Calculated properties

AlCCrY2 in P4/mmm; r²SCAN; states at the Fermi level per eV per atom of its element (Y 4d) 0.43; states at the Fermi level per eV per atom of its element (Cr 3d) 0.37; states at the Fermi level per eV per atom of its element (Al 3p) 0.24; states at the Fermi level per eV per atom of its element (C 2p) 0.10
InPtY2 in P4/mmm; r²SCAN; colour CIELAB (L*) 76; colour CIELAB (a*) 1; colour CIELAB (b*) 2; colour CIELAB (C*) 3
C12H22F3OP in Cc; r2SCAN+rVV10; nearest neighbours (C–H) 1.08 Å; nearest neighbours (C–O) 1.25 Å; nearest neighbours (C–F) 1.35 Å; nearest neighbours (C–C) 1.39 Å; nearest neighbours (C–P) 1.74 Å
CaCu2S4Si in I-42m; r²SCAN; mean Bader basin volume (Ca) 14.5 Å³; mean Bader basin volume (Cu) 14.6 Å³; mean Bader basin volume (Si) 5.7 Å³; mean Bader basin volume (S) 26.8 Å³
Cr3Si-type Nb3Pt; r²SCAN; energy of formation -0.46 eV/atom
FeH6Pa in R-3m; r²SCAN; mean Bader charge (Pa) 2.24 e; mean Bader charge (Fe) 0.35 e; mean Bader charge (H) -0.43 e
Ra3Ir2H12 in P-3m1, 193Ir Mössbauer spectrum; r²SCAN; isomer shift against Ir metal (Ir) 0.41 mm/s
Ag2GeHgSTe3 in Cm; HSE; calculated band gap 0.75 eV
SrCoF6 in R-3; r2SCAN+U; bulk over shear modulus 2.49; longitudinal sound speed 3.08 km/s; transverse sound speed 1.58 km/s; mean sound speed 1.77 km/s; Debye temperature 220 K; minimum lattice thermal conductivity 0.61 W/(m K)
GeHfV in P4/nmm; r²SCAN; resistivity times mean free path along worst axis 47.4 ×10⁻¹⁶ Ω m²
Ba2NiRh in R3m; r2SCAN+rVV10; mean interband ε2 from 800 to 2500 nm 22
ReV in Pm-3m; r²SCAN; colour CIELAB (L*) 79; colour CIELAB (a*) -1; colour CIELAB (b*) 0.00; colour CIELAB (C*) 1
Hf2Ni9Ta in P4/mmm; r²SCAN; mean Bader basin volume (Hf) 11.9 Å³; mean Bader basin volume (Ta) 12.6 Å³; mean Bader basin volume (Ni) 12.6 Å³
Sr4CuFe3O12 in Im-3m; HSE; calculated band gap 0.00 eV
Mg6ZnBi in Amm2; r²SCAN; mean Bader basin volume (Mg) 11.3 Å³; mean Bader basin volume (Zn) 37.2 Å³; mean Bader basin volume (Bi) 49.6 Å³
Au3In in Pmmn; r²SCAN; unscreened plasma energy of free electrons 8.36 eV; least unscreened plasma energy over polarisations 7.73 eV; plasmonic quality −ε1/ε2 at 633 nm 0.79; sunlight absorbed by an opaque piece 22 %; daylight through a 10 nm film 31 %; width of hyperbolic range 0.00 eV